First-principles data

compound & case & theory & remark & result \\
\hline
cubic LiI(100) covered by hexagonal PtSb(10$\bar{1}$0) & - & r2SCAN+rVV10 with HSE06 band edges & this method failed a lab check: a barrier's change between two metals on one substrate & electron barrier 3.38 eV; hole barrier 1.58 eV \\
Ca(001)/TaB(111) (CrB type) & - & r2SCAN+rVV10 & - & work of separation 2.04 J/m²; work of adhesion (at most twice the metal's surface energy) 1.10 J/m²; contact angle 0 degrees; spacing 2.25 Å \\
tetragonal TiAl(101) on orthorhombic Y$_3$TaO$_7$(110) & - & r2SCAN+rVV10 & - & shortest distance across 1.89 Å; interface dipole 1.99 eV \\
PtSi(110)//Si$_{0.5}$Ge$_{0.5}$(111) interface, N on Ge/Si site & 1.25·10¹⁴ at./cm² & r2SCAN & another sort of site lies lower; an idealized interface; this method failed its lab check & energy relative to the main interface site (as an interstitial, in the interior of Si0.5Ge0.5) 1.95 eV; energy relative to the main interface site (in place of Ge, in the interior of Si0.5Ge0.5) 2.50 eV; energy relative to the main interface site (in place of Ge, in the sixth atomic layer of Si0.5Ge0.5) 2.36 eV; energy relative to the main interface site (in place of Ge, in the third atomic layer of Si0.5Ge0.5) 1.82 eV; energy relative to the main interface site (in place of Si, in the first atomic layer of Si0.5Ge0.5) 1.54 eV; energy relative to the main interface site (in place of Si, in the first atomic layer of PtSi) 0.00 eV \\
Ho deposited on Ga$_2$AsP(110) & - & r2SCAN with HSE06 band edges & this method failed a lab check: a barrier's change between two contacts on one III–V crystal; this method failed a lab check: a barrier's change between two nitrides or other such compounds on Si or Ge; 4f levels left out & electron barrier 1.03 eV; hole barrier 0.78 eV \\
P-4m2 Ga2AsP(100) [zincblende (110)] on I-42d CuInS2(110) & - & r2SCAN+rVV10 & - & work of separation 1.66 J/m²; shortest distance across 2.24 Å; interface dipole -0.05 eV \\
hexagonal TaB$_2$(10$\bar{1}$2) on cubic MnO(100) & - & r2SCAN+rVV10 & this method failed a lab check: work of separation & work of separation 2.60 J/m² \\
Pt(111)/HfO$_2$(210) (polar orthorhombic hafnia structure) & - & r2SCAN+rVV10 & this method failed a lab check: a work of adhesion's change between two substrates & work of separation 1.57 J/m²; work of adhesion (at most twice the metal's surface energy) 1.57 J/m²; contact angle 104 degrees \\
Ti$_3$SiC$_2$(0001)/4H-SiC(0001) contact with B replacing Si at the interface & 3.05·10¹⁴ at./cm² & HSE06 & the cell has a built-in field; a lone dopant may differ; an idealized interface; the same calculation in r2SCAN failed its lab check on Si and Ge & electron barrier 1.09 eV; hole barrier 2.04 eV \\
orthorhombic BaB$_2$Se$_6$(001) on pyrochlore La$_2$Zr$_2$O$_7$(110) & - & r2SCAN+rVV10 & - & work of separation 0.33 J/m²; shortest distance across 2.60 Å; interface dipole 0.96 eV \\
Rh(001)/TiO$_2$(101) (rutile structure) & - & r2SCAN+rVV10 & - & spacing 1.57 Å \\
CaFe2O4-type SrY$_2$O$_4$(001) covered by cubic BaNbO$_3$(110) & - & r2SCAN+rVV10 with HSE06 band edges & this method failed a lab check: a barrier's change between two metals on one substrate & electron barrier 1.43 eV; hole barrier 3.87 eV \\